DFT results

At the GGA-PBEsol level, an ordered alloy with Ti on 1 of 16 Si sites in Si in Fd-3m (neutral Si15Ti cell of symmetry F-43m, in shear on (111) along [11-2], other stresses relaxed) (remark: not checked against measurements; the structure may change to another form before the highest stress; the functionals may not fail in the same way; earlier instabilities weren't tested) shows an ideal shear strength (first maximum of the true stress) of 3.24 GPa and a γ_eng at τ_peak of 14 %.
According to HSE06 on r2SCAN geometries, hexagonal GaN in #186 (wurtzite-type, sheared along [11-2-3] on (11-22) with the remaining stresses relaxed to zero) (remark: the same calculation in r2SCAN missed its lab check) has a τ_ideal (est. at r2SCAN γ_peak) of 22.4 GPa.
According to RPBE, an ordered alloy with silicon at a site fraction x = 1/8 on the germanium sublattice of Ge in #227 (Ge₇Si (P-43m), uncharged cell, pure shear stress on (111) along [11-2], other stresses zero) (remark: not checked against measurements; earlier instabilities weren't tested) has an ideal shear strength (first maximum of the true stress) of 5.24 GPa, a γ_eng at τ_peak of 24.5 % and a change in ideal shear strength relative to the pure host of 6.2 %.
At the RPBE level, Mo in Im-3m (in shear on (110) along [001], other stresses relaxed) (remark: the same calculation in r2SCAN missed its lab check) shows an ideal shear strength (first maximum of the true stress) of 20.6 GPa.
At the GGA-PBEsol level, AlN in P63mc (wurtzite structure, in shear on (10-11) along [-12-10], other stresses relaxed) (remark: the same calculation in r2SCAN missed its lab check) shows an ideal shear strength (first maximum of the true stress) of 19.6 GPa.
At the GGA-PBEsol level, cubic NiAl in #221 (sheared along [001] on (110), cell otherwise free to relax) (remark: the same calculation in r2SCAN missed its lab check; in r2SCAN an instability sets in before the peak) shows an ideal shear strength (first maximum of the true stress) of 17.0 GPa.
At the GGA-PBEsol level, Ti in P63/mmc (in shear on (0001) along [1-100], other stresses relaxed) (remark: the same calculation in r2SCAN missed its lab check; in r2SCAN the structure is unstable, or nearly so, even before it's strained; sensitive to the electronic smearing; earlier instabilities weren't tested) shows an ideal shear strength (first maximum of the true stress) of 5.23 GPa.
At the r²SCAN level, an ordered alloy with zinc at a site fraction x = 1/8 on the gallium sublattice of GaAs in #216 (Ga₇ZnAs₈ (F-43m), uncharged cell, pure shear stress on (111) along [11-2], other stresses zero) (remark: not checked against measurements; earlier instabilities weren't tested) shows an ideal shear strength (first maximum of the true stress) of 6.13 GPa, a γ_eng at τ_peak of 38.5 % and a change in ideal shear strength relative to the pure host of -3.5 %.
At the GGA-PBEsol level, ZrB2 in P6/mmm (AlB2-type structure, in shear on (0001) along [2-1-10], other stresses relaxed) (remark: the same calculation in r2SCAN missed its lab check; in r2SCAN an instability sets in before the peak) shows an ideal shear strength (first maximum of the true stress) of 44.1 GPa.
At the GGA-PBEsol level, cubic TiN in #225 (relaxed shear on the (110) plane in the [1-10] direction at a fixed hydrostatic pressure of −2 GPa, stress and strain measured from equilibrium at that pressure) (remark: not checked against measurements; in r2SCAN an instability sets in before the peak) shows an ideal shear strength (first maximum of the true stress) of 30.6 GPa and a γ_eng at τ_peak of 21 %.
According to r²SCAN, cubic Cu in #225 (sheared along [110] on (001), cell otherwise free to relax) (remark: this method missed its lab check; in r2SCAN an instability sets in before the peak) has an ideal shear strength (first maximum of the true stress) of 10.3 GPa and a ratio of ideal shear strength to shear modulus of 0.113.